First-principles data

monoclinic HfO2 (space group P21/c), Sn on Hf's site next to interstitial Li | HSE06 hybrid DFT (remark: some electrons of Li_i(-1) may be the host's own) | binding energy E_b (positive = bound) for n-type limit, E_F = E_c: 0.20 eV
monoclinic ZrO2, C incorporated on the O sublattice complexed with La incorporated on the Zr sublattice | PBE0 | binding energy E_b (positive = bound) for (C_{O}–La_{Zr})^× formed from C_{O}^• + La_{Zr}′: 0.89 eV | binding energy E_b (positive = bound) for (C_{O}–La_{Zr})′ formed from C_{O}^× + La_{Zr}′: 0.65 eV | binding energy E_b (positive = bound) for (C_{O}–La_{Zr})′′′ formed from C_{O}′′ + La_{Zr}′: -0.81 eV
α-quartz SiO2 (space group P3221), vacancy of O next to a vacancy of O | HSE06 hybrid DFT (remark: v_O–v_O(+4) may not be converged) | binding energy E_b (positive = bound) for (V_{O}–V_{O})^•••• formed from V_{O}^•• + V_{O}^••: 0.59 eV